CuAlS2O8 (space group C2/m, monoclinic) by r2SCAN => size of the Al NMR quadrupolar coupling CQ 1.55 MHz, max. NQR freq. (Al) 0.465 MHz, electric field gradient Vzz at S -2.04 ×10²¹ V/m², asymmetry parameter η of the S EFG tensor 1, size of the S NMR quadrupolar coupling CQ 3.42 MHz, max. NQR freq. (S) 1.98 MHz
Pd2CuSn (space group Pmmn) by r2SCAN => size of the Cu NMR quadrupolar coupling CQ 7.10 MHz, max. NQR freq. (Cu) 3.58 MHz, electric field gradient Vzz at Sn 3.45 ×10²¹ V/m², asymmetry parameter η of the Sn EFG tensor 0.02